{"formula": "CsTa9W4GaBi4", "sg": "P2/m, No. 10", "xc": "r2SCAN", "mean atomic volume [Å³/atom]": 23}
{"formula": "cadmium beryllium telluride (CdBe4Te5)", "sg": "Pmn2_1, No. 31", "case": "H at an interstitial site (H_{i})", "xc": "the study of a defect (r2SCAN, against HSE06's band edges)", "formation energy of the defect with the Fermi level at mid-gap, under growth conditions that favour it [eV]": 1.26}
{"formula": "Ir-Pb compound IrPb", "sg": "P6_3/mmc, No. 194", "xc": "PBEsol", "K_0 [GPa]": 147}
{"formula": "Cu3In5Sb2S6", "sg": "I-43m", "xc": "r2SCAN", "mean atomic volume [Å³/atom]": 24}
{"formula": "Li-Re-Al compound LiReAl2", "sg": "P4/mmm, No. 123", "xc": "r2SCAN", "heat of formation [eV atom⁻¹]": -0.2}
{"formula": "Ba3Ga3Ge2NbO14", "sg": "P321, No. 150", "case": "ion: H, by: interstitial, directions: 1", "xc": "r2SCAN (on a learned potential's structures, which DFT didn't relax again where its forces were small, with any size correction from that potential's own relaxations)", "migration energy E_m of H_i along the easiest route [eV]": 0.43}
{"formula": "TlAg6Cu6Al11S24", "sg": "P1, No. 1", "xc": "r2SCANh", "calculated VBM–CBM gap [eV]": 1.0}
{"formula": "SrLaAgHgO4", "sg": "P2/m, No. 10", "xc": "r2SCAN", "heat of formation [eV atom⁻¹]": -2.1}
{"formula": "Ag15AuHg3In5", "sg": "P-3m1", "xc": "r2SCAN", "density [g/cm³]": 10.97, "formation energy ΔE_cp relative to the most competing phases [meV per atom]": 48, "cohesive energy [eV atom⁻¹]": 2.51, "total density of states (TDOS) at E_F [per eV per atom]": 0.29}
{"formula": "(110)-oriented ordered HfGa0.5Al0.5 surface", "sg": "I4_1md, No. 109", "xc": "r2SCAN", "surface formation energy [J/m²]": 1.8}
{"formula": "Sr2YS3", "sg": "C2/m", "xc": "r2SCAN+rVV10", "density [g/cm³]": 4.06, "formation energy ΔE_cp relative to the most competing phases [meV per atom]": 37, "cohesive energy [eV atom⁻¹]": 5.30, "total density of states (TDOS) at E_F [per eV per atom]": 0.29}
{"formula": "Li-Y-Mg compound LiYMg6", "sg": "P-43m, No. 215", "case": "compare: mixture", "xc": "LDA against the same mixture relaxed again", "formation energy with respect to competing phases (LDA) [meV per atom]": 53}
{"formula": "magnesium titanium nitride (MgTiN2)", "sg": "Pnma, No. 62", "xc": "r2SCAN", "K_0 [GPa]": 174}
{"formula": "(0001)-oriented Ga2ZrSe2S2 surface", "sg": "P3m1, No. 156", "xc": "r2SCAN", "surface formation energy [J/m²]": 0.0}
{"formula": "copper mercury tin telluride (Cu2HgSnTe4)", "sg": "Pna2_1, No. 33", "xc": "r2SCAN+rVV10", "Wulff shape flatness": 1.57}
{"formula": "Sr3B8O13F4", "sg": "Cm, No. 8", "xc": "r2SCAN", "net spin moment [μB/atom]": 0.0}
{"formula": "Cs2NaGaAs2", "sg": "Ibam", "xc": "HSE06+D3", "calculated smallest direct gap [eV]": 2.06, "calculated electronic band gap E_g with SOC included [eV]": 1.88, "density [g/cm³]": 4.85, "formation energy ΔE_cp relative to the most competing phases [meV per atom]": -77}
{"formula": "platinum copper germanide (Pt14CuGe)", "sg": "P-1, No. 2", "case": "(201) face", "xc": "r2SCAN", "surface formation energy [J/m²]": 1.6}
{"formula": "ordered W1.5Mo0.5N3", "sg": "P6_3/mcm, No. 193", "xc": "PBEsol", "density [g/cm³]": 11.43, "formation energy ΔE_cp relative to the most competing phases [meV per atom]": 43, "total density of states (TDOS) at E_F [per eV per atom]": 0.07}
{"formula": "NaNb8C6As4", "sg": "P2/m, No. 10", "xc": "r2SCAN", "mean atomic volume [Å³/atom]": 15}
{"formula": "diarsenic triselenide", "sg": "Cc, No. 9", "lab value": "As2Se3 (phase not stated): formation enthalpy = -103 kJ/mol (single crystal, 298.15 K, uncertainty 21 kJ/mol, direct synthesis calorimetry)", "xc": "r2SCAN+D4", "heat of formation [eV atom⁻¹]": -0.1}
{"formula": "cesium gallium hydride (CsGaH2)", "sg": "Cmcm, No. 63", "xc": "r2SCAN", "density [g/cm³]": 3.79, "formation energy ΔE_cp relative to the most competing phases [meV per atom]": 18, "cohesive energy [eV atom⁻¹]": 2.35}
{"formula": "cubic gallium monoarsenide", "case": "H at an interstitial site (H_{i})", "xc": "the study of a defect (r2SCAN, against HSE06's band edges)", "formation energy of the defect with the Fermi level at mid-gap, under growth conditions that favour it [eV]": 2.16}
{"formula": "Pt-Bi compound Pt2Bi5", "sg": "C2/c, No. 15", "xc": "r2SCAN+rVV10", "density [g/cm³]": 12.62, "formation energy ΔE_cp relative to the most competing phases [meV per atom]": 53, "cohesive energy [eV atom⁻¹]": 3.75, "total density of states (TDOS) at E_F [per eV per atom]": 0.45}